First-principles data

Formula  Space group  Theory  E_f [eV per atom]  measured
LiAgV₂O₆  R3  r2SCAN+D4  -2.14  -
H₃SI  R3m  r²SCAN  -0.14  -
CrThGeO₇  R3m  r²SCAN  -2.40  -
Zr7Zn  Fmm2  GGA-PBEsol  -0.04  -
Ra₂MoO₅  Pna2₁  r²SCAN  -2.74  -
Nb₂CN  P4/mmm  r²SCAN  -0.88  -
La2In  Cmmm  r²SCAN  -0.43  -
HfCu2  P6/mmm  r²SCAN  -0.14  -
Rb2Sr2W3O12  R-3m  r²SCAN  -2.64  -
silver iodide (AgI)  P6₃/mmc  r2SCAN+rVV10  -0.25  AgI (ZnS type): formation enthalpy -61.9 kJ/mol
Lu₂Os  I4/mmm  r²SCAN  -0.35  -
PdZrS₂  P3m1  r2SCAN+rVV10  -1.27  -
MoTeSe2  P-6m2  r2SCAN+rVV10  -0.42  -
BaRhSn₂Sb  I4mm  r²SCAN  -0.72  -
W₂MoPt  P2₁/m  r²SCAN  -0.12  -
NaPa₂TaO₈  C2  r2SCAN+rVV10  -3.41  -